Calculated properties

Task: estimate the HSE06 result for VSnS4 (#156) ((0001)-plane biaxial strain: -2.25%).
Answer: theoretical energy gap 0.57 eV